First-principles data

Task: estimate the r2SCAN result for ordered InGa0.5Al0.5BAs3 (Cm) (remark: doubtful: it includes the strain energy of another functional's geometry).
Answer: energy of mixing from In2Ga3AlAs6 and In2B3AlAs6 in the Cm structure -9.659 meV/atom